When an N dangling bond (backed by three Al) with added H near the interface of Al2O3 on Al0.25Ga0.75N(0001) (1.3 Å from the Al2O3/N-face Al0.25Ga0.75N(000-1) interface (interface 2), on the Al0.25Ga0.75N side) is calculated with HSE (remark: one site in one model; shallow levels aren't counted; a lower structure may be missing), the stable charge state across the Al0.25Ga0.75N band gap is 0.00 e.